RhNbO4 (P-421m) | r²SCAN | formation energy per atom: -2.09 eV per atom
Ir3MnNb12 (Fm-3) | r²SCAN | formation energy per atom: -0.37 eV per atom
N4SiSnZn2 (Pna21) | r2SCAN+rVV10 | formation energy per atom: -0.55 eV per atom
In2PtSe5 (R-3m) | r2SCAN+rVV10 | formation energy per atom: -0.40 eV per atom
SnV3 (Cmcm) | r²SCAN | formation energy per atom: -0.11 eV per atom [experimental value: SnV3 (cubic, Pm-3n): formation enthalpy = -66.9 kJ/mol (298 K)]
In2O7W (I4/m) | r2SCAN+rVV10 | formation energy per atom: -1.77 eV per atom
ScTh3P2O3N (P21/m) | r²SCAN | formation energy per atom: -2.87 eV per atom
Bi5La3Ti (P63/mcm) | r²SCAN | formation energy per atom: -0.94 eV per atom
Rh2CoSb (I4/mmm) | r²SCAN | formation energy per atom: -0.24 eV per atom
AsCrFMn (P42/nmc) | r2SCAN+rVV10 | formation energy per atom: -1.23 eV per atom
Co2O5Sb2 (P1) | r2SCAN+U+rVV10 | formation energy per atom: -1.29 eV per atom
Mg3P2Se2Sn (Pmmm) | r2SCAN+rVV10 | formation energy per atom: -0.87 eV per atom
BFeY (P4/nmm) | r²SCAN | formation energy per atom: -0.32 eV per atom
IrO6Os2 (P42/mnm) | r²SCAN | formation energy per atom: -1.04 eV per atom
Bi5Ge2 (Pmmn) | r2SCAN+rVV10 | formation energy per atom: 0.06 eV per atom
NiO6SiW (P2) | r2SCAN+U | formation energy per atom: -2.30 eV per atom